Calculated properties

CH$_2$C(C)C(C)CH$_2$O* → CH$_2$C(C)C(C)CH$_2$* + O* on Ru(0001) precovered with 11.8 O/nm², 1.02 nm² cell; harmonic transition-state theory on RPBE//rev-vdW-DF2; log10 of the forward rate coefficient in s⁻¹ at 200 °C: 6.7; log10 of the forward rate coefficient in s⁻¹ at 300 °C: 7.9; log10 of the forward rate coefficient in s⁻¹ at 400 °C: 8.7; log10 of the reverse rate constant in s⁻¹ at 300 °C, per site at unit coverages: -3.8
CHC(a) → C2(a) + H(a) on the Si-terminated (112) face of the tetragonal polymorph of MoSi$_2$; harmonic transition-state theory on r2SCAN+rVV10//rev-vdW-DF2 (remark: the same calculation in rev-vdW-DF2 missed its lab check on barriers); log10 of the forward rate coefficient in s⁻¹ at 200 °C: -9.3; log10 of the forward rate coefficient in s⁻¹ at 300 °C: -5.3; log10 of the forward rate coefficient in s⁻¹ at 400 °C: -2.5; log10 of the reverse rate constant in s⁻¹ at 300 °C, per site at unit coverages: 3.1
loss of one H atom from adsorbed CHCHCH to the Hf/N-terminated HfN(100) surface, leaving CHCHC* and H*; harmonic transition-state theory on RPBE//rev-vdW-DF2 (remark: the program warned about an electronic state; a much lower path may exist); log10 of the forward rate coefficient in s⁻¹ at 200 °C: -5.2; log10 of the forward rate coefficient in s⁻¹ at 300 °C: -2.0; log10 of the forward rate coefficient in s⁻¹ at 400 °C: 0.2; log10 of the reverse rate constant in s⁻¹ at 300 °C, per site at unit coverages: 3.0
the reaction CH2N* → HCN* + H* on Si-terminated NbSi2(10-12); harmonic transition-state theory on rev-vdW-DF2 (remark: this method missed its lab check on barriers; the surface itself rearranges); log10 of the forward rate coefficient in s⁻¹ at 200 °C: 0.7; log10 of the forward rate coefficient in s⁻¹ at 300 °C: 2.8; log10 of the forward rate coefficient in s⁻¹ at 400 °C: 4.4
elementary step RhCl(ads) → Rh(ads) + Cl(ads) on the Si-terminated (011) surface of MnP-type RhSi (axes b < a < c); harmonic transition-state theory on RPBE//rev-vdW-DF2; log10 of the forward rate coefficient in s⁻¹ at 200 °C: 10.0; log10 of the forward rate coefficient in s⁻¹ at 300 °C: 10.4; log10 of the forward rate coefficient in s⁻¹ at 400 °C: 10.7; log10 of the reverse rate constant in s⁻¹ at 300 °C, per site at unit coverages: 9.4
SiClF$_2$(ads) → SiClF(ads) + F(ads) on Si-terminated IrSi(011) (axes b < a < c); harmonic transition-state theory on RPBE//rev-vdW-DF2; log10 of the forward rate coefficient in s⁻¹ at 200 °C: 8.9; log10 of the forward rate coefficient in s⁻¹ at 300 °C: 9.5; log10 of the forward rate coefficient in s⁻¹ at 400 °C: 9.9; log10 of the reverse rate constant in s⁻¹ at 300 °C, per site at unit coverages: 5.1
the reaction cyclo[C(CHCH3)CHCHCHCHCH]* + O* → cyclo[C(CHCH2)CHCHCHCHCH]* + OH* on Mo(111); harmonic transition-state theory on r2SCAN+rVV10//rev-vdW-DF2 (remark: the same calculation in rev-vdW-DF2 missed its lab check on barriers); log10(k$_f$/s⁻¹) at 200 °C, per site at unit coverages: 6.3; log10(k$_f$/s⁻¹) at 300 °C, per site at unit coverages: 7.5; log10(k$_f$/s⁻¹) at 400 °C, per site at unit coverages: 8.3; log10 of the reverse rate constant in s⁻¹ at 300 °C, per site at unit coverages: 7.7
reaction AlH(CH3CH(CH3)O)* → AlH* + CH3CH(CH3)O* on Al-terminated γ-TiAl(110); harmonic transition-state theory on optB88-vdW//rev-vdW-DF2 (remark: the same calculation in rev-vdW-DF2 missed its lab check on barriers); log10 of the forward rate coefficient in s⁻¹ at 200 °C: 6.8; log10 of the forward rate coefficient in s⁻¹ at 300 °C: 7.8; log10 of the forward rate coefficient in s⁻¹ at 400 °C: 8.4; log10 of the reverse rate constant in s⁻¹ at 300 °C, per site at unit coverages: 9.4
the reaction CCHCHCC(C)O* → CCHCHC* + CCO* on Ir(111); harmonic transition-state theory on RPBE//rev-vdW-DF2; log10 of the forward rate coefficient in s⁻¹ at 200 °C: 4.8; log10 of the forward rate coefficient in s⁻¹ at 300 °C: 6.3; log10 of the forward rate coefficient in s⁻¹ at 400 °C: 7.3; log10 of the reverse rate constant in s⁻¹ at 300 °C, per site at unit coverages: 1.7
CHNH(a) → CNH(a) + H(a) on the Al-terminated (001) face of θ-CuAl$_2$; harmonic transition-state theory on r2SCAN+rVV10//rev-vdW-DF2 (remark: the same calculation in rev-vdW-DF2 missed its lab check on barriers); log10 of the forward rate coefficient in s⁻¹ at 200 °C: -3.5; log10 of the forward rate coefficient in s⁻¹ at 300 °C: -0.6; log10 of the forward rate coefficient in s⁻¹ at 400 °C: 1.4; log10 of the reverse rate constant in s⁻¹ at 300 °C, per site at unit coverages: 8.5
CH$_2$C(CH$_2$)N* dissociation into CH$_2$CN* and CH$_2$* on the Ni/Si-terminated NiSi(111) surface; harmonic transition-state theory on RPBE//rev-vdW-DF2 (remark: the surface itself rearranges); log10 of the forward rate coefficient in s⁻¹ at 200 °C: -7.6; log10 of the forward rate coefficient in s⁻¹ at 300 °C: -4.0; log10 of the forward rate coefficient in s⁻¹ at 400 °C: -1.4; log10 of the reverse rate constant in s⁻¹ at 300 °C, per site at unit coverages: -1.4
reaction cyclo[C(CF3)CHC(CF3)OSiO]* → SiOC(CF3)(CHC(CF3)(O))* on Rh(211); harmonic transition-state theory on RPBE//rev-vdW-DF2; log10 of the forward rate coefficient in s⁻¹ at 200 °C: 8.9; log10 of the forward rate coefficient in s⁻¹ at 300 °C: 9.6; log10 of the forward rate coefficient in s⁻¹ at 400 °C: 10.1; lg(k$_{rev}$/s⁻¹) at 300 °C: 10.5
the reaction Al(CH3CH(CH2)CH3)(Cp)* → Al(Cp)* + CH3CH(CH2)CH3* on Al/Sc-terminated Al3Sc(111); harmonic transition-state theory on optB88-vdW//rev-vdW-DF2 (remark: the same calculation in rev-vdW-DF2 missed its lab check on barriers); log10 of the forward rate coefficient in s⁻¹ at 200 °C: 4.8; log10 of the forward rate coefficient in s⁻¹ at 300 °C: 6.2; log10 of the forward rate coefficient in s⁻¹ at 400 °C: 7.1; log10 of the reverse rate constant in s⁻¹ at 300 °C, per site at unit coverages: 6.5
dissociation of adsorbed MoO(NH$_2$)(OH) into adsorbed MoO(NH)(OH) and H on Mo/N-terminated β-Mo$_2$N(001); harmonic transition-state theory on optB88-vdW//rev-vdW-DF2 (remark: the same calculation in rev-vdW-DF2 missed its lab check on barriers; the program warned about an electronic state); log10 of the forward rate coefficient in s⁻¹ at 200 °C: 0.0; log10 of the forward rate coefficient in s⁻¹ at 300 °C: 2.4; log10 of the forward rate coefficient in s⁻¹ at 400 °C: 4.1; log10 of the reverse rate constant in s⁻¹ at 300 °C, per site at unit coverages: 1.0
elementary step C$_2$H$_5$* + * → CH$_3$CH* + H* on Mo$_3$Si(110) with Si termination; harmonic transition-state theory on optB88-vdW//rev-vdW-DF2 (remark: the same calculation in rev-vdW-DF2 missed its lab check on barriers); log10 of the forward rate coefficient in s⁻¹ at 200 °C: 3.9; log10 of the forward rate coefficient in s⁻¹ at 300 °C: 5.4; log10 of the forward rate coefficient in s⁻¹ at 400 °C: 6.4; log10 of the reverse rate constant in s⁻¹ at 300 °C, per site at unit coverages: 11.4
reaction Si2* → 2 Si* on Si-terminated C54-TiSi2(111); harmonic transition-state theory on RPBE//rev-vdW-DF2 (remark: the saddle has no imaginary mode on a rigid slab; the surface itself rearranges); log10 of the forward rate coefficient in s⁻¹ at 200 °C: 7.4; log10 of the forward rate coefficient in s⁻¹ at 300 °C: 8.3; log10 of the forward rate coefficient in s⁻¹ at 400 °C: 9.0